DFT results

otherwise hydrogen-covered silicon (001)-(2×1) surface with SB steps in the rebonded configuration, reaction SiH3CH3(g) → SiH2CH3* + H* (dissociative adsorption) at two neighbouring rebonded atoms at a step's foot (bare Si and bare Si), periodic surface cell, 4.73 nm² by transition-state theory on HSE06-D3(BJ)//r²SCAN+rVV10 (remark: r2SCAN+rVV10 missed its lab check on barriers; the saddle may be that of another motion) -> lg(r/s⁻¹) per free surface site, gas → TS, 1 Torr, 400 °C 4.2, lg(r/s⁻¹) per free surface site, gas → TS, 1 Torr, 600 °C 3.8, lg(r/s⁻¹) per free surface site, gas → TS, 1 Torr, 800 °C 3.5, lg(r/s⁻¹) per free surface site, gas → TS, 1 Torr, 1000 °C 3.4, log10 k_ads→TS (k in s⁻¹) at 400 °C 11.4, log10 k_ads→TS (k in s⁻¹) at 600 °C 11.6
α-cristobalite SiO2(101) with 2.4 OSiMe3 and 2.4 OH per nm², reaction O-H* + HfCl4 → O-HfCl3* + HCl (first ligand exchange), periodic surface cell, 1.63 nm² by transition-state theory on rev-vdW-DF2//r²SCAN+rVV10 (remark: r2SCAN+rVV10 missed its lab check on barriers; the products lie above the transition state) -> lg(r/s⁻¹) per free surface site, gas → TS, 1 Torr, 100 °C 2.4, lg(r/s⁻¹) per free surface site, gas → TS, 1 Torr, 200 °C 1.9, lg(r/s⁻¹) per free surface site, gas → TS, 1 Torr, 300 °C 1.6, lg(r/s⁻¹) per free surface site, gas → TS, 1 Torr, 400 °C 1.5, log10 k_ads→TS (k in s⁻¹) at 100 °C 6.1, log10 k_ads→TS (k in s⁻¹) at 200 °C 7.5
H-covered Si(001)-2×1, reaction BCl3(g) + H* → BCl2* + HCl(g) (exchange with a surface group; the two bonds swap partners) at a surface Ge atom next to Ge, 2.36 nm² cell by transition-state theory on ωB97M-V//r²SCAN+rVV10 (remark: not checked against measurements) -> lg(r/s⁻¹) per free surface site, gas → TS, 1 Torr, 400 °C -8.0, lg(r/s⁻¹) per free surface site, gas → TS, 1 Torr, 600 °C -5.5, lg(r/s⁻¹) per free surface site, gas → TS, 1 Torr, 800 °C -4.0, lg(r/s⁻¹) per free surface site, gas → TS, 1 Torr, 1000 °C -2.9, log10 k_ads→TS (k in s⁻¹) at 400 °C 0.4, log10 k_ads→TS (k in s⁻¹) at 600 °C 3.1